First-principles data

C$_{2}$H$_{4}$ adsorbed on amine-functionalized monoclinic HfO$_{2}$(001) with bridging NH$_{2}$ and bridging OH at 3.8 and 3.8 per nm², respectively, associative (non-dissociative) adsorption at 0.95 nm⁻² by r2SCAN+rVV10 (remark: the surface is metastable, as it has a lower form) → closest-contact distance between adsorbate C and surface Hf atoms not bonded to each other 3.45 angstrom, largest C-C bond length change, adsorbed minus free molecule 0.003 angstrom, largest adsorption-induced change in C-H bond length 0.003 angstrom